DFT results

Zr2CO in Pmma, on the lattice of Zr2CN by HISS+SOC => calculated band gap 0.0 eV
As1 P3 in R3, rhombohedral by GW (G0W0@PBEsol) => calculated band gap 1.5 eV
Nb6C2ON3 in Cm, -1.2% biaxial strain in the (001) plane by HSE06 hybrid DFT => calculated band gap 0.0 eV
Al1 N2 Sc1 in P4/mmm, tetragonal, +3.6% (001) biaxial strain by r2SCAN meta-GGA => calculated band gap 1.2 eV
Ga4PAsSb2 in Pmm2 by HSEsol => calculated band gap 0.9 eV
Ca2Sn3O8 in C2/m, +2% uniaxial strain along [010] by DD-r2SCANH => calculated band gap 5.7 eV
Mg1 Pb3 S5 Sn1 in R3m, rhombohedral by r2SCAN meta-GGA => calculated band gap 0.3 eV
orthorhombic iridium monosilicide by HSE06 hybrid DFT => calculated band gap 0.0 eV
Ca3 Sn1 Te4 in Pm-3m, cubic by SG4 => calculated band gap 0.4 eV
O1 S1 Sr2 in R-3m, rhombohedral, at the lattice parameters of Ba<sub>2</sub>OS by MGGAC => calculated band gap 3.4 eV
Hf3Nb5Ru4 in I4/mmm, -1% uniaxial strain along [001] by DFT-LDA => calculated band gap 0.0 eV
H1 Ti2 in C2/m, monoclinic by HSEsol => calculated band gap 0.0 eV